First-principles data

Crystal & Symmetry & Case & Functional & Remark & Result \\
\hline
gas-phase oxidative addition Ir(hfac)(CO)2 + H2 → IrH2(hfac)(CO)2 & - & hfac: hexafluoroacetylacetonate & PW6B95-D3(BJ)//ωB97X-D3(BJ) & the same calculation in ωB97M-V missed its lab check on transition metals' reaction enthalpies & enthalpy of reaction at 298 K 3.6 kJ mol⁻¹ \\
3C-SiC (F-43m) with Ga on 3.7% of the C sites (1.8×10²¹ cm⁻³) & - & periodic array of neutral dopants, at the undoped r2SCAN lattice, no spin-orbit coupling & r2SCAN meta-GGA & not checked against measurements & band velocity relative to the undoped band's (corrected for the array's band folding, valence band, at the level that one hole per dopant would reach) 0.80; spectral weight kept by the valence band after unfolding, at the nominal E$_F$ for one hole per dopant 66 %; share of the band on Ga (valence band, at the level that one hole per dopant would reach) 2.2 %; share of the band on the replaced atom before doping (valence band, at the level that one hole per dopant would reach) 2.7 % \\
amorphous In-Zn oxide (In:Zn = 2:1) & - & In atom (bonded to 5 O at 2.07 to 2.31 Å), defect-free, quenched sample 1 & HSE06 on r2SCAN geometries & such values missed their lab check, which had only other elements; a learned potential made the glass & quadrupole coupling constant C_Q of ¹¹⁵In 399 MHz \\
amorphous HfO$_2$ surface with an OH density of 6.7 nm⁻² & - & MoO2Cl2 adsorbed on a full inhibitor layer of trimethoxy(propyl)silane (bound by Si(nPr)(OMe)3 + H* → SiC5H13O2* + CH4O; 2.5 per nm²), less one molecule per cell,, simulation cell cross-section 1.19 nm² & r2SCAN+rVV10 & not checked against measurements; includes a rearrangement of the surface; one patch of a glass that a learned potential made & non-dissociative adsorption energy (negative if bound) -1.52 eV \\
single H substituting for one O in amorphous In–Ga oxide of composition In:Ga = 1:2 & - & mean over sites, E$_F$ = E$_c$, versus ½O$_2$ and ½H$_2$ & HSE06 hybrid DFT & a learned potential made the glass; not checked against measurements; some of its traps are shallow in r2SCAN, and may ionise in a larger cell & E$_{form}$, charge state -1 4.52 eV \\
O vacancy with 2 added H atoms near the amorphous SiO$_2$/amorphous InGaZnO$_4$ interface & - & a-SiO$_2$ side of interface 1, d = 5.6 Å & HISS & one site in one model; one charge is only metastable; the passivant doesn't stay bonded at the defect; includes a wider rearrangement of the stack; an unsure charge correction; the same calculation in HSE06 missed its lab check & defect level (+4/+3) above E$_V$ of a-InGaZnO$_4$ 5.08 eV \\
pair of neutral V and Se atoms in vacuum & - & lowest state found, impact parameter b = 0, vs. E$_{cm}$ & scalar-relativistic LDA & not checked against measurements & distance of closest approach r$_0$ at E = 1 eV 1.626 Å; distance of closest approach r$_0$ at E = 3 eV 1.574 Å; distance of closest approach r$_0$ at E = 10 eV 1.451 Å; distance of closest approach r$_0$ at E = 30 eV 1.266 Å; distance of closest approach r$_0$ at E = 100 eV 1.014 Å; distance of closest approach r$_0$ at E = 300 eV 0.780 Å \\
an isolated pair of neutral Cu and Ta atoms & - & lowest electronic state found & scalar-relativistic r2SCAN & - & relative energy E$_{rel}$ of the second-lowest vs. the lowest electronic configuration found at 2.2 Å 0.14 eV \\
3C-SiC (space group F-43m) doped with 1.8×10²¹ cm⁻³ Al occupying 3.7% of the C sites & - & neutral dopants in a periodic supercell, undoped r2SCAN lattice parameters, without SOC & HSE06 on r2SCAN geometries & not checked against measurements; one dopant per cell can't show mixed charge states & number of free carriers each dopant contributes to the host bands 0.00 \\
the gas-phase ion-pair formation e⁻ + IrCp(PF3) → Ir(PF3)⁺ + Cp⁻ + e⁻ & - & - & PBE0-D3(BJ)//ωB97X-D3(BJ) & not checked against measurements; a ground state's spin is unsure & thermodynamic energy threshold E$_{thr}$ at 0 K 9.78 eV \\
NH_S substitutional complex in monolayer 1T-SnS$_2$ without substrate & - & - & r2SCAN+rVV10+SOC & such values missed their lab check & transition level ε(2+/0) measured from the VBM -0.38 eV; transition level ε(2+/0) measured down from the CBM 2.33 eV; (+2/0) charge transition level relative to the vacuum level -7.49 eV \\
amorphous indium gallium oxide (3:1 In:Ga) with one O replaced by F & - & O site, first shell in the undefected cell: 2 Ga at 1.84, 1.98 Å + 2 In at 2.24, 2.43 Å & r2SCAN meta-GGA & a learned potential made the glass; not checked against measurements; one site in one model; in a larger cell the conduction band may take its electrons & transition level ε(+/-) measured down from the CBM -1.52 eV \\
Co at the Σ7 (21-30)[0001] symmetric tilt grain boundary in hcp Ru & - & one solute atom per 0.61 nm² & r2SCAN meta-GGA & not checked against measurements; the host has moments that may be an artifact & surface segregation energy from a substitutional site in bulk Ru, solute at its most stable site on either fracture surface (negative if bound) -0.98 eV \\
amorphous SiO$_2$ surface with an OH density of 4.1 nm⁻² & - & reaction C5H13O2Si* + H2 → C5H14O2Si + H* at a full inhibitor layer of trimethoxy(propyl)silane (bound by Si(nPr)(OMe)3 + H* → SiC5H13O2* + CH4O; 2.8 per nm²), cell footprint 1.45 nm², gas pressure set to 10 Pa & transition-state theory on HSE06-D3(BJ)//r2SCAN+rVV10 & r2SCAN+rVV10 missed its lab check on layers' densities and losses; one patch of a glass that a learned potential made; the slab has a lower form & log10 of the backward rate constant (s⁻¹) at 250 °C 3.1; log10 γ (γ = reaction probability per collision) at 250 °C -28.3 \\
initially bare InP(110), after adsorbing 12.2 Cl per nm² & - & removal of one surface atom as PCl3(g), 1.47 nm² cell & HSE06//r2SCAN+rVV10 & not checked against measurements; a rebuilt layer, which a real surface needn't reach; an upper bound & E$_{rem}$, lowest value among the sites found, any ligands sourced from the surface 1.39 eV \\
O vacancy with added N near the amorphous HfO$_2$/amorphous In$_3$GaZn$_2$O$_8$ interface & - & a-In$_3$GaZn$_2$O$_8$ side of interface 1, d = 6.4 Å & HSE06 hybrid DFT & one site in one model; not checked against measurements & binding energy of N relative to a free N atom (positive if bound), charge state 0 before and after binding 3.43 eV \\
diamond cubic Si & Fd-3m & Cr on Si's site, in its lowest form at each charge & DD-r2SCAN & - & transition level ε(0/-) measured from the VBM 0.92 eV; pressure derivative of the (0/-1) level position above the valence-band maximum -3 meV/GPa; pressure coefficient of E$_C$ − ε(0/-1) -14 meV/GPa \\
surface reaction CH$_2$CH(ads) + O(ads) → C$_2$H$_2$(ads) + OH(ads) on Ir(111) & - & - & harmonic transition-state theory on RPBE//rev-vdW-DF2 & - & log10 of the forward rate constant in s⁻¹ at 200 °C, per site at unit coverages 1.0; log10 of the forward rate constant in s⁻¹ at 300 °C, per site at unit coverages 3.2; log10 of the forward rate constant in s⁻¹ at 400 °C, per site at unit coverages 4.8; log₁₀(k_−1/s⁻¹), reverse step, per site with θ = 1 for each reacting adsorbate, T = 300 °C 2.2 \\
HfZrO$_4$ (hafnium zirconate) & Pc & O vacancy (V$_{\mathrm{O}}$), polar orthorhombic phase, Hf and Zr in alternate (001) planes, charge -1, spin 1/2, on the O site with 2 Hf and 2 Zr at a mean 2.19 Å, about C1 symmetry, nucleus: Hf with 7 O at 2.04 to 2.23 Å, 3.93 Å from the atom with the most spin & r2SCAN on HSE06 geometries & hardly checked against measurements for such a metal; the isotropic part lacks core polarization & Hf-177 isotropic HFCC 7.28 MHz; axial hyperfine constant b of hafnium-177 with A∥ = a + 2b 0.33 MHz \\
gas-phase reaction InH2(NCO) → InH + HNCO & - & - & CCSD(T)//PBE0-D3(BJ) & not checked against measurements & one-step activation enthalpy at 298 K 197.2 kJ mol⁻¹ \\
gaseous bis(dimethylamino)dimethylsilane (SiMe2(NMe2)2) & - & C atom (bonded to 3 H and N; one of 4 alike), gas phase, single molecule & PBEsol ΔSCF on r2SCAN+rVV10 geometries & - & vacuum-referenced C 1s core-level binding energy calibrated against one experimental peak 290.98 eV; C 1s core-level shift with respect to C bound to 4 H atoms in gaseous CH$_4$ 0.14 eV \\
Ge-H bond oxidation by H$_2$O$_2$ in water (SiGe cluster model Ge(SiH$_3$)$_2$(OH)-H) & - & 3 extra explicit waters, c(etchant) = 1 mol/L, oxidation in one step & PBE0-D3(BJ)/SMD//B3LYP-D4 & this method missed its lab check; the change with temperature is unreliable; B3LYP-D4 and ωB97M-V disagree, so the saddle may be misplaced; ωB97M-V's barriers for Ge and SiGe are far above those from measured etch rates & lg(k/s⁻¹) per bond from Eyring theory at 80 °C and c(etchant) = 1 mol/L -6.3 \\
Cu(CH$_3$)(ads) → Cu(ads) + CH$_3$(ads) on Cu(111) & - & - & harmonic transition-state theory on optB88-vdW//rev-vdW-DF2 & the same calculation in rev-vdW-DF2 missed its lab check on barriers & log10 of the forward rate constant in s⁻¹ at 200 °C 6.8; log10 of the forward rate constant in s⁻¹ at 300 °C 7.7; log10 of the forward rate constant in s⁻¹ at 400 °C 8.4; log₁₀(k_−1/s⁻¹), reverse step, per site with θ = 1 for each reacting adsorbate, T = 300 °C 10.9 \\
SiO2 on Si(001) (model 2) & - & Si atom (bonded to 1 F at 1.60 Å, 1 O at 1.64 Å and 2 Si at 2.35 to 2.37 Å; bonded to the added F; 2.7 Å into the Si from the interface) at a regular Si-Si bond with added 2 F (charge 0; 1.1 Å into the Si from the interface) in a stack & r2SCAN ΔSCF on HSE06 geometries & atoms' shifts narrowly missed their lab check; one small model of the interface; the frozen core made Si's shifts 12% too large in test molecules & Si 2p binding energy shift with respect to the same atom without the defect 1.00 eV \\
I⁻ formation from gaseous InI$_3$ by electron-induced ion-pair dissociation, leaving InI$_2$⁺ & - & - & CCSD(T)//ωB97X-D3(BJ) & not checked against measurements & thermodynamic energy threshold E$_{thr}$ at 0 K 6.96 eV \\
F in place of O at the 180° domain wall on (010) in polar orthorhombic (Pca21) HfO2 & - & with the tetragonal pattern reversed and the polar layers in register, which is locally Pbca, charge +1, defect at (0.25, 0.75, 0.25) of the non-polar parent's cell, 3-fold O site, one defect per 53 Å² of wall, wall moving with oxygen crossing the cation plane & HSE06 on r2SCAN+rVV10 geometries & not checked against measurements & DW migration barrier, defect-free, same wall area 0.930 eV \\
low-density amorphous structure of InGaZnO$_4$ at 5.53 grams per cubic centimetre & - & O atom (of a hydroxyl; neighbours Ga at 1.98 Å (which has 5 O), Zn at 2.04 Å (5 O), Ga at 2.26 Å (5 O); H at 0.967 Å; 0.97 Å from the defect) at interstitial H (charge +1; as a hydroxyl; nearest metals Zn at 2.4 Å, Ga at 2.6 Å, Ga at 2.6 Å, In at 3.1 Å and Zn at 3.2 Å) & LAK with a full core hole on r2SCAN geometries & such values missed their lab check; a learned potential made the glass & O K-edge NEXAFS onset shift referenced to the same atom without the defect 0.89 eV; O K-edge XAS centroid shift vs. the same atom in the defect-free structure 0.69 eV \\
electron-impact cracking of IrCl2Br gas to IrCl2⁺ + Br + 2e⁻ & - & - & PBE0-D3(BJ)//ωB97X-D3(BJ) & not checked against measurements & thermodynamic energy threshold E$_{thr}$ at 0 K 11.90 eV \\
β-trisilicon tetranitride & - & Bi atom occupying a Si lattice site (Bi$_{\mathrm{Si}}$), total magnetic moment 0 μB for q = -1 and 1 μB for q = -2 & HISS & it has rearranged away from the named sites; such values missed their lab check & E$_{em}$^vert (e⁻ capture, initial q = -1) 0.07 eV; vertical photoionization energy for electron emission from charge state -2 2.27 eV; vertical emission energy for radiative capture of a hole by the defect in charge state -2 4.35 eV; E$_{opt}$ (vertical), hole photoionization to the valence band from charge -1 6.55 eV \\
PtCl2(CO)2 + Al(CH3)3 → Pt(CH3)Cl(CO)2 + Al(CH3)2Cl TS (ligand exchange, gas phase) & - & reaction path with 2S+1 = 1 & ωB97X-D3(BJ) & - & imaginary-mode wavenumber (magnitude) 153 cm^-1; net charge of the first reactant fragment from Hirshfeld population analysis 0.23 e \\
wurtzite aluminium nitride & - & Si atom occupying a N lattice site (Si$_{\mathrm{N}}$), charge 0, spin 1/2, about C1 symmetry, nucleus: Al with 4 N at 1.87 to 1.90 Å, 4.84 Å from the atom with the most spin, mean of 2 alike & PBEsol on HSE06 geometries & rough, as it's sensitive to the k-mesh; the isotropic part lacks core polarization & isotropic ²⁷Al HFCC 6.36 MHz; b(²⁷Al) = (A$_∥$ − A$_{iso}$)/2 1.93 MHz \\
the reaction Ta(CH3)3Cl2* → Ta(CH2)(CH3)2Cl2* + H* on Si-terminated TaSi2(10-12) & - & - & harmonic transition-state theory on r2SCAN+rVV10//rev-vdW-DF2 & the same calculation in rev-vdW-DF2 missed its lab check on barriers; the barrier may be too low, as DFT didn't follow the whole path & log10 of the forward rate constant in s⁻¹ at 200 °C 8.3; log10 of the forward rate constant in s⁻¹ at 300 °C 9.2; log10 of the forward rate constant in s⁻¹ at 400 °C 9.8; log₁₀(k_−1/s⁻¹), reverse step, per site with θ = 1 for each reacting adsorbate, T = 300 °C 0.5; log10 of the reaction probability per incident gas molecule at 300 °C -2.0 \\